[r2SCAN] CaF2 (Fm-3m), vacancy of Ca next to interstitial H, charge -1 (remark: such values missed their lab check, which had only other elements): initial-state F 1s core-level binding energy shift relative to the pristine crystal for an atom 1.5 Å from the defect center = 0.88 eV, initial-state F 1s core-level binding energy shift relative to the pristine crystal for an atom 1.6 Å from the defect center = 0.54 eV, initial-state F 1s BE shift vs. the perfect crystal (avg. of 4 atoms, 2.7 Å from defect center) = -1.15 eV, initial-state Ca 2p core-level binding energy shift relative to the pristine crystal for an atom 3.2 Å from the defect center = -0.16 eV, initial-state F 1s BE shift vs. the perfect crystal (avg. of 2 atoms, 3.2 Å from defect center) = -1.29 eV, initial-state Ca 2p BE shift vs. the perfect crystal (avg. of 2 atoms, 3.5 Å from defect center) = -0.39 eV